Simulation summary

According to r2SCAN, an O vacancy (charge +1; the missing O was bonded to 2 In and 1 Ga; nearest metals Ga at 1.9 Å, In at 1.9 Å, In at 2.5 Å, Zn at 3.2 Å and In at 3.5 Å) in amorphous InGaZnO4 of low density (5.53 g/cm³) (remark: not checked against measurements; a learned potential made the glass; this form is never the stable one in HSE06) has a root-mean-square width of the entire electron spin resonance spectrum arising from indium, gallium and hydrogen hyperfine interactions of 105.2 mT, an overall ESR hyperfine broadening from In, Ga and H nuclei (standard deviation σ, single dominant nucleus excluded) of 42.8 mT and a spin PR (fraction of the ~170-atom supercell) of 0.053.